DFT results

At the B3LYP-D4/C-PCM with 12 explicit outer waters level, aqueous [Te(HPO4)(OH)5]⁻ (octahedral, singlet, ligand bound by 1 phosphoryl O, protonated at phosphoryl O; ligand, in any protonation state: phosphate) shows an average distance from tellurium to the bound phosphoryl oxygen of 2.011 Å, a Te–O(H) bond length (avg.) of 1.961 Å, a number of H-bonds donated to outer-shell waters of 3 and a number of hydrogen bonds accepted from outer-sphere water molecules of 8.
At the scalar-relativistic r2SCAN level, the copper–osmium neutral-atom pair in isolation (minimum-energy electronic state among those found) shows an energy of the second-lowest electron configuration found relative to the lowest at r = 1.2 Å of 0.01 eV, an energy of the second-lowest electron configuration found relative to the lowest at r = 1.3 Å of 0.11 eV, an energy of the second-lowest electron configuration found relative to the lowest at r = 1.4 Å of 0.16 eV, an energy of the second-lowest electron configuration found relative to the lowest at r = 1.5 Å of 0.03 eV, an energy of the second-lowest electron configuration found relative to the lowest at r = 1.6 Å of 0.05 eV and an energy of the second-lowest electron configuration found relative to the lowest at r = 1.8 Å of 0.03 eV.
According to HSE06 (partly with r2SCAN force constants) + T-matrix and Boltzmann transport, an iron interstitial (Fe$_{i}$) in beta-SiC (BTE-RTA, T = 300 K, q = +2, n$_{def}$ = 1e20 cm⁻³, carrier-phonon scattering not included) (remark: the same calculation in r2SCAN missed its lab check on dopants that give free carriers; the defect's scattering is probably a little low; may not be converged in the phonon mesh) has a phonon frequency at 50% cumulative lattice thermal conductivity of 3.1 THz and a phonon mean free path ℓ at which the normalised accumulated κ is 50% of 900 nm.
At the r2SCAN+rVV10 level, one Ga atom on free-standing monolayer 1T-ZrS2 with one S vacancy in the upper face (at the transition state for passing through) shows an out-of-plane position relative to the sheet centre plane of -1.68 Å, a Bader charge of Ga of 0.32 e, a shortest gallium–sulfur distance of 2.27 Å, a shortest gallium–zirconium distance of 2.62 Å and a deformation energy of the sheet of 1.95 eV.
According to LDA, polar orthorhombic (Pca21) ZrO2 with La on 12.5% of the cation sites and Nb on 12.5% of the cation sites (stress-free, one quasi-random Zr24La4Nb4O64 cell) (remark: not checked against measurements) has a direction-averaged optical permittivity of 5.64.
According to RPBE//rev-vdW-DF2, the reaction Ta(NH2)(HI)I* → Ta(NH2)I* + HI* on N-terminated ε-TaN(10-11) (remark: this method puts whole depositions too far uphill) has a ΔE$_{rxn}$ (species adsorbed separately) of -0.50 eV.
At the LDA level, a parallel bilayer of SnSe2 on HfSe2 midway between AbC AbC and AbC BcA stacking (anion positions in capital letters, lowest plane first, strained to remove the lattice mismatch) (remark: not checked against measurements) shows a total energy referenced to the AbC AbC stacking order of 28.39 meV per unit cell, a vertical distance between the nearest atomic planes of adjacent layers of 3.018 Å and a potential step (top vacuum minus bottom vacuum) of -41.1 mV.
According to HSE06 on r2SCAN geometries, an O atom (bonded to 1 Ga and 3 Zn; 3.89 Å from the defect) at an O vacancy holding two H (charge +2; as one H on metal and a hydroxyl; the missing O was bonded to 2 In and 2 Ga; nearest metals Ga at 1.8 Å, In at 2.0 Å, Ga at 2.4 Å, In at 2.6 Å and In at 3.7 Å) in a-InGaZnO$_4$ obtained at a quenching rate of 270 K ps⁻¹ (remark: such values missed their lab check; a learned potential made the glass) has an oxygen-17 quadrupolar coupling C_Q of 2.72 MHz.
According to r2SCAN+rVV10, calcium-doped HfO$_2$, monoclinic P21/c polymorph, 6.25% cation-site substitution, 3.12% of O sites vacant as compensation (in-plane lattice fixed to the polar phase's (111) plane at +2% biaxial strain, most stable orientation of this phase, one Hf$_{30}$Ca$_2$O$_{62}$ special quasirandom structure) has a Bader charge of Ca (average) of 1.57 e, a Bader charge of Hf (average) of 2.71 e and a Bader charge of O (average) of -1.36 e.
According to rev-vdW-DF2, the band of the bend of SiH bonded to Cl and two Si (the higher in wavenumber of 2 such; one mode per cell) at the reacting site before the step Cl* + H* → HCl(g) (with both atoms from the first of two neighbouring top atoms that aren't dimerised (SiH-Cl and SiH-H); each site atom also has an outer H) on Si(001)-2×1 with all other surface sites capped by H (computational cell 2.4 nm² in area) (remark: not checked against measurements) has a per-cell infrared absorption intensity for light polarized normal to the surface of 15 km/mol.
According to r2SCAN+rVV10 with HSE06 band edges, an oxygen interstitial (O$_{i}$) in cristobalite-like GeSe$_2$ (I-42d) (at the chemical-potential limit giving the lowest formation energy, Δμ(O) = -2.4 eV (elemental reference)) (remark: a lower state may be missing; not checked against measurements) has a defect formation energy at the valence band maximum (q = +2) of 0.90 eV, a defect formation energy at the valence band maximum (q = +1) of 1.33 eV, a defect formation energy at the valence band maximum (q = -1) of 3.83 eV and a defect formation energy at the valence band maximum (q = -2) of 5.45 eV.
According to r2SCAN+rVV10, an antipolar o-ZrO$_2$ (100) film (Pbca, freestanding, 6 cation layers thick) (planes indexed in a 10.1 Å × 5.3 Å × 5.1 Å cell, peroxide-type O adatom coverage of 2 per 27 Å² cell on each face) (remark: not checked against measurements) has an interlayer spacing between cation layers 1 and 2 (numbered from the surface, averaged over both faces) of 2.364 Å, an interlayer spacing between cation layers 2 and 3 (numbered from the surface, averaged over both faces) of 2.708 Å and an interlayer spacing between cation layers 3 and 4 (numbered from the surface, averaged over both faces) of 2.330 Å.
According to r2SCAN+rVV10, ordinary In–O bond in the vicinity of the interface of amorphous Al$_2$O$_3$ on amorphous InGaZn$_4$O$_7$ (2.0 Å into the amorphous InGaZn4O7 from interface 2, total charge 0, reaction: In-O + H2O → In-OH + H-O) (remark: one path at one site in one model; more than one step, with one saddle converged; not checked against measurements) has an energy of the transition state with respect to the neutral site plus free H$_2$O of 0.55 eV.
At the r2SCAN ΔSCF level, Ag on Si's site in alpha-quartz SiO2 (P3221) (charge -1, atom: Si with 4 O at 1.59 to 1.64 Å, 3.3 Å from the defect) (remark: such values missed their lab check; the frozen core may make Si's shifts 10 to 20% too large) shows a Si 2p core-level binding energy shift from the defect-free crystal of -1.52 eV, an initial-state term of ΔE$_B$(Si 2p) (defective minus perfect crystal) of -1.26 eV and a core-hole screening component of the silicon 2p XPS chemical shift vs. the defect-free crystal of -0.26 eV.
At the BEEF-vdW on rev-vdW-DF2 geometries level, an ordered monolayer of the carboxylic acid C3H6O2 (R-COOH → RCOO* + H*, R = ethyl, H* on a surface anion) on TiO$_2$(101) (anatase, clean surface) (remark: not checked against measurements; a small difference, which magnifies errors) shows a ΔE per added molecule (2.58 → 3.45 molecules/nm², ΔE < 0 favorable) of -1.2 eV.
At the PBEsol level, Si substituting for Mo at the coincidence interface of tetragonal MoSi2(110) with bcc Ta(110) (area per antisite 1.06 nm², commensurate at 3:7 surface cells, twist angle of 24.7°, in-plane strains of 1.4% and -3.1% in Ta) (remark: the same calculation in r2SCAN missed its lab check; an idealized interface, with no sites tried inside the Ta; the conductor would break within itself first) shows a Rice–Wang change in the work of separation per antisite atom on the MoSi$_2$ fracture surface (negative if embrittling) of -1.40 eV.
According to r2SCAN on r2SCAN+rVV10 geometries, a surface Ru atom (bonded to 9 Ru, and to Cl of the adsorbate; 1.2 Å below the adsorbate-free surface's top heavy atom; one of 4 alike) beside reacted BCl3 (split into BCl2 (on O and Ru) and Cl (on Ru)) on (2×2)-O/Ru(0001) (0.25 ML, hcp hollow) (0.99 nm⁻² coverage) (remark: other products may be lower) has a net Bader charge of the ruthenium atom in the ground state of 0.10 e, a net Bader charge of the core-ionized ruthenium atom, core-hole charge included of -0.20 e and a highest minus lowest initial-state Ru 3d5/2 core-level shift (CLS) among like atoms of 0.15 eV.
At the harmonic transition-state theory on rev-vdW-DF2 level, the reaction cyclo[CH2CH2CH2CHCH]* → cyclo[CH2CH2CHCHCH]* + H* on Ni(111) (remark: this method missed its lab check on barriers) shows a log₁₀ of the forward rate constant k$_f$ (s⁻¹) at 200 °C of 10.4, a log₁₀ of the forward rate constant k$_f$ (s⁻¹) at 300 °C of 10.9, a log₁₀ of the forward rate constant k$_f$ (s⁻¹) at 400 °C of 11.2, a log10 k$_b$ (s⁻¹ per site, unit coverages) at 300 °C of 8.1 and a common logarithm of the reaction probability per molecule striking the surface from the gas at 300 °C of 0.0.
According to r2SCAN+rVV10, a free-standing (001) slab of polar orthorhombic (Pca21) Hf$_{0.5}$Zr$_{0.5}$O$_2$ with 12 cation layers (c-axis polarization, plane-by-plane Hf/Zr alternation, 1×2 surface supercell, 1 extra O²⁻ on the positive surface and as many missing from the negative surface per 53 Å²) (remark: not checked against measurements) has a mean cation Bader charge Q$_B$ in cation layer 7 from the positively polarised surface of 2.67 e, a mean cation Bader charge Q$_B$ in cation layer 8 from the positively polarised surface of 2.67 e, a mean cation Bader charge Q$_B$ in cation layer 9 from the positively polarised surface of 2.67 e, a mean cation Bader charge Q$_B$ in cation layer 10 from the positively polarised surface of 2.67 e, a mean cation Bader charge Q$_B$ in cation layer 11 from the positively polarised surface of 2.65 e and a mean cation Bader charge Q$_B$ in cation layer 12 from the positively polarised surface of 2.57 e.
According to HSE06 on r2SCAN geometries, an H atom (neighbours Zn at 1.61 Å (which has 3 O), Zn at 1.63 Å (4 O); nearest O at 2.68 and 2.92 Å) at an O vacancy holding one H (charge +1; as H on metal; the missing O was bonded to 1 Ga and 3 Zn; nearest metals Zn at 1.7 Å, Zn at 1.8 Å, Zn at 2.6 Å, Ga at 3.2 Å and Ga at 3.2 Å) in amorphous Ga-Zn-O with Ga:Zn = 1:1 (remark: such values missed their lab check, which had only other elements; a learned potential made the glass; includes a lasting rearrangement of the glass) has a ²H NMR quadrupolar coupling parameter C_Q of 0.109 MHz and an EFG tensor asymmetry of 0.07.
According to PBEsol, perovskite-phase SrTiO$_3$ with 1 magnesium and 2 tantalum co-substituted for titanium in every 4 formula units (lowest-energy configuration found, zero stress, space group P1, pseudocubic axes a ≤ b ≤ c, single-domain response at 0 K and constant strain) (remark: the same calculation in r2SCAN+rVV10 missed its lab check; a very soft mode makes the permittivity uncertain along one axis; functionals disagree over twofold along one direction; omits the quantum motion that keeps real SrTiO3 non-polar) has a smallest eigenvalue of the static dielectric tensor of 222, a second-largest principal static dielectric constant of 308 and a largest eigenvalue of the static dielectric tensor of 1920.
At the r²SCAN level, Al at the Σ13 (510)[001] symmetric tilt grain boundary in bcc Mo (substituting for Mo 3.5 Å from the boundary plane, one solute atom per 0.76 nm²) (remark: this method missed its lab check) shows an E$_{seg}$ relative to a substitutional site in bulk Mo (negative if bound) of 0.14 eV.
At the PBEsol (partly with r2SCAN force constants) + T-matrix and Boltzmann transport level, an arsenic-on-silicon substitution (As$_{Si}$) in beta-Si$_3$N$_4$ (defects of charge +1, no scattering by free electrons or holes, mean over crystal directions) (remark: the same calculation in r2SCAN missed its lab check on dopants that give free carriers; the defect's scattering is probably a little low; this method makes the pure crystal's conductivity far too high; a defect's relative effect may be much too large) shows a critical defect density n$_c$ for a 10% loss of lattice thermal conductivity (LTC) at room temperature of 1.1e+19 cm⁻³ and a critical defect density n$_c$ for a 50% loss of lattice thermal conductivity (LTC) at room temperature of 1.6e+20 cm⁻³.
According to BEEF-vdW on rev-vdW-DF2 geometries, an ordered monolayer of the thiol C11H24S (R-SH → RS* + ½ H2, R = undecyl) on bare (0001)-oriented cobalt surface (remark: not checked against measurements; a small difference, which magnifies errors) has a ΔE per added molecule (3.81 → 4.76 molecules/nm², ΔE < 0 favorable) of -1.7 eV and a ΔE per added molecule (4.76 → 5.44 molecules/nm², ΔE < 0 favorable) of -1.9 eV.
At the B2GP-PLYP-D3(BJ)//ωB97X-D3(BJ) level, the gas-phase dissociative electron attachment e⁻ + GeH2Et2 → GeHEt2 + H⁻ (remark: not checked against measurements) shows a thermochemical threshold E$_{th}$(0 K) of 3.03 eV.
At the RPBE on r2SCAN geometries level, W substituting for Al at the (110) antiphase boundary in IrAl (Pm-3m) (R = 1/2[1-11], after in-plane sliding away from the ideal structure) (remark: not checked against measurements; the reference site may not be converged) shows a segregation energy at the site closest to the fault plane (negative = bound) of -1.597 eV.
According to r²SCAN, interstitial Cu in amorphous Ni$_{50}$Ta$_{50}$ (seeded in the largest open-volume sites and relaxed, site-averaged) (remark: not checked against measurements; a learned potential made the glass) has a solution energy with respect to elemental bulk Cu of 0.71 eV.
According to LAK on r2SCAN geometries, a Zn atom (neighbours O at 1.92, 1.97, 2.03 and 2.03 Å; nearest metal Zn at 2.85 Å; 5.23 Å from the defect) at an O vacancy (charge +1; the missing O was bonded to 1 Ga and 3 Zn; nearest metals Ga at 2.0 Å, Zn at 2.2 Å, Zn at 2.3 Å, Zn at 2.7 Å and Zn at 3.3 Å) in amorphous Ga-Zn-O with Ga:Zn = 1:2 (remark: a learned potential made the glass; this form is never the stable one in HSE06) has a N$_s$↑ − N$_s$↓ in the atom's PAW sphere of 0.002 electrons, an atomic p spin population (PAW sphere) of 0.001 electrons and a d-orbital spin population in the atom's PAW sphere of 0.000 electrons.
According to a collision-limit estimate on PBE0-D3(BJ), the gas-phase reaction GaEt3 → GaEt2 + Et (remark: not checked against measurements) has a log10 of an upper bound on the high-pressure rate constant in s⁻¹ at 200 °C of -10.9, a log10 of an upper bound on the high-pressure rate constant in s⁻¹ at 300 °C of -5.5 and a log10 of an upper bound on the high-pressure rate constant in s⁻¹ at 400 °C of -1.7.
At the ωB97M-V//PBE0-D3(BJ) level, gaseous Cr(C6H6)2 shows a ground-state multiplicity of 1.
According to r2SCAN with HSE06 band edges, Er on the Sn site in rutile tin dioxide (P42/mnm) (μ_i = μ_i(pure element) for every species) (remark: the guest's 4f shell is frozen; not checked against measurements) has a ΔH$_f$ (E$_F$ = E$_{VBM}$ + E$_g$/2) of -2.62 eV and a q minimizing the formation energy E$_f$(q) at E$_F$ = E$_g$/2 above the VBM of -1 e.
According to optB88-vdW//r2SCAN+rVV10, the reaction Mo(NtBu)2(NMe2)2 → Mo(NtBu)2(NMe2)* + NMe2* (Mo(NtBu)2(NMe2)2 = bis(tert-butylimido)bis(dimethylamido)molybdenum) at a full inhibitor layer of 3-hexyne (bound by hexyne → C6H9* + ½ H2; 3.4 per nm²), less one molecule per cell, on W (110), bare (1.48 nm² of surface per supercell) (remark: not checked against measurements; a higher saddle may lie on the way; the inhibitors move aside, over an unknown barrier) has an E$_{TS}$ − E(separated reactants) of 2.88 eV, an E$_{TS}$ − E$_{IS}$, with the adsorbed state as initial state (IS) of 4.03 eV and a shift of the transition-state energy by the inhibitor, inhibited less uninhibited surface, each at its best site of 7.67 eV.